According to r2SCAN + SOC, monoclinic Ni3PdPt (C2/m) has an orbital magnetic moment of palladium with spins along [1 0 0.61] of 0.020 μ_B, an orbital magnetic moment of platinum with spins along [1 0 0.61] of 0.091 μ_B, an orbital magnetic moment of palladium with spins along [1 0 −0.92] of 0.016 μ_B and an orbital magnetic moment of platinum with spins along [1 0 −0.92] of 0.095 μ_B.

At the r2SCAN + SOC level, tetragonal TiVCo2 (P4/mmm) shows a m_orb(Ti) for M ∥ c of -0.013 μ_B.

According to HSE06 with a spin-orbit shift, SnSe2 on Bi2Te2S has a calculated bandgap of Bi2Te2S of 0.576 eV and a calculated bandgap of SnSe2 of 1.452 eV.

According to HSE06, I on O's site in amorphous SiO2 (remark: this method missed its lab check; a learned potential made the glass; HSE06 spreads holes too much in silica) has a σ of the vertical level E − EV over sites, q = +1 → 0 of 0.12 eV and a σ of the vertical level E − EV over sites, q = -1 → 0 of 0.23 eV.

At the r2SCAN level, orthorhombic NbPtGe (Pnma) shows a main component Vzz of the EFG tensor at Pt of -3.87 ×10²¹ V/m² and an EFG asymmetry (Pt) of 0.19.

According to r2SCAN with HSE06 band edges, nitrogen replacing oxygen in tetragonal Y2O2Te (yttrium oxytelluride) (I4/mmm) (at the allowed chemical potentials that minimize its formation energy) has a defect formation energy of the 0 charge state for EF at the valence band edge of 1.36 eV and a defect formation energy of the -1 charge state for EF at the valence band edge of 1.37 eV.

At the r2SCAN level, rhombohedral K3CaIrO6 (R-3c) shows a spin wave stiffness parameter Dsw of 159 meV Å² and an exchange stiffness constant Aex of 0.72 pJ/m.

According to r2SCAN, CaSO4 (P6222) (at 600 K) has a κL along c in a single 100 nm grain of 1.9 W m⁻¹ K⁻¹.

At the r2SCAN level, Ca2IrGe3 (Fmmm) shows a main component Vzz of the EFG tensor at Ir of 26.5 ×10²¹ V/m², an EFG asymmetry (Ir) of 0.00, a size of the Ir NMR quadrupolar coupling CQ of 523 MHz and a highest Ir NQR frequency of 262 MHz.

According to r2SCAN shifted to the HSE06 gap, monoclinic Bi2CuRuO6 (P2_1/c) has a n at 589 nm of 2.30.

At the r2SCAN level, TaAuZn2 (P4mm) shows a size of the Au NMR quadrupolar coupling CQ of 80.4 MHz and a highest Au NQR frequency of 40.2 MHz.

At the r2SCAN level, hexagonal Sr5O(PO4)3 (P6_3/m) (at a temperature of 300 K) shows a frequency below which phonons contribute 90% of κL of 154 cm⁻¹.

At the HSE06 + SOC level, trigonal Y6Ge3S14 (P3) shows an intrinsic σ/τ along the a axis at 900 K of 2.5e-05 ×10¹⁸ per Ω m s and an undoped conductivity σ along lattice vector c divided by scattering time τ at 900 K of 0.00011 ×10¹⁸ per Ω m s.

According to r2SCAN + SOC, tetragonal Ba2Fe2O5 (dibarium ferrite) (P4/mmm) has a m_orb(Fe) for M ∥ c of 0.020 μ_B and a Fe orbital magnetic moment (spin quantization axis along a) of 0.020 μ_B.

According to r2SCAN, the 197Au Mössbauer spectrum of Sc3Au4Sn4 (Immm) has a QS(Au) of -0.82 mm/s, a main component Vzz of the EFG tensor at Au of -7.72 ×10²¹ V/m² and an EFG asymmetry (Au) of 0.06.

At the r2SCAN level, Sr2NiSbN (P4/mmm) shows a light transmittance τv of a 10 nm layer of 49 %.

According to r2SCAN, tetragonal TaVPt2 (P4/mmm) has a main component Vzz of the EFG tensor at Ta of -1.14 ×10²¹ V/m², an EFG asymmetry (Ta) of 0.00, a size of the Ta NMR quadrupolar coupling CQ of 87.4 MHz and a highest Ta NQR frequency of 18.7 MHz.

At the HSE06 + SOC level, Ag4TeO5 (I4/m) shows an undoped Seebeck coefficient α at 600 K (scattering rate ∝ DOS) of -702 uV/K and an undoped Seebeck coefficient α at 900 K (scattering rate ∝ DOS) of -458 uV/K.

At the r2SCAN+rVV10 level, P-43m Cu3NbS4(110) on Fm-3m CaF2(110) shows a work of separation of 0.35 J/m2.

According to r2SCAN, tetragonal CrIr4CuGa2 (P4/mmm) has a main component Vzz of the EFG tensor at Ir of 5.20 ×10²¹ V/m² and an EFG asymmetry (Ir) of 0.77.

At the r2SCAN level, monoclinic V2CuAl (P2_1/m) shows an elastic constant C46 of -1.5 GPa.

According to r2SCAN, Y3Rh2IrIn3 (P-62m) has a size of the Ir NMR quadrupolar coupling CQ of 311 MHz and a highest Ir NQR frequency of 155 MHz.

According to r2SCAN+rVV10, the Mössbauer hyperfine parameters of 197Au in rhombohedral AuHg3Br (R-3m) has a QS(Au) of 2.40 mm/s, a main component Vzz of the EFG tensor at Au of 22.7 ×10²¹ V/m² and an EFG asymmetry (Au) of 0.00.

According to HSE06 + SOC, FeRuTe4 (P2/m) has a ni at 600 K of 7.4e+15 per cm³ and a ni at 900 K of 3.8e+17 per cm³.

At the r2SCAN level, Yb3Si5 on an In2AsP(110) substrate shows an interfacial energy per unit area (γ_int) of -0.36 J/m2.

At the r2SCAN+rVV10 with HSE06 band edges level, a film of Mg2Sn(111) (Fm-3m) on CsPbCl3(100) (Pm-3m) (remark: this method missed its lab check) shows an electron barrier from CsPbCl3 into Mg2Sn of 0.04 eV.

According to DD-RSH-CAM, oxygen replacing nitrogen in hexagonal MoN2 (molybdenum dinitride) (P6_3/mmc) has a charge-state transition level (+/0) referenced to the VBM of 0.63 eV, a charge-state transition level (+/0) under the CBM of 0.83 eV, a charge-state transition level (0/-) referenced to the VBM of 0.80 eV and a charge-state transition level (0/-) under the CBM of 0.66 eV.

At the r2SCAN level, the 197Au Mössbauer spectrum of Ba6Pd3Au (P21/m) shows a QS(Au) of -0.77 mm/s, a main component Vzz of the EFG tensor at Au of -7.23 ×10²¹ V/m² and an EFG asymmetry (Au) of 0.06.

According to r2SCAN, AgPtAuF6 (P-31c) has a main component Vzz of the EFG tensor at Au of 7.98 ×10²¹ V/m², an EFG asymmetry (Au) of 0.00, a size of the Au NMR quadrupolar coupling CQ of 106 MHz and a highest Au NQR frequency of 52.8 MHz.

At the HSE06 + SOC level, free carriers (electrons) in orthorhombic La2HfO5 (Pnma) shows a Seebeck coefficient (1e+21 cm⁻³ doping, 300 K) of -49 uV/K.

At the r2SCAN level, tetragonal La2Rh3AuSb4 (P-4m2) shows a size of the Au NMR quadrupolar coupling CQ of 101 MHz and a highest Au NQR frequency of 50.5 MHz.

According to r2SCAN+rVV10 shifted to the HSE06 gap, monoclinic C12N2Br2F8 (P2_1/c) has an Abbe value of 5.1.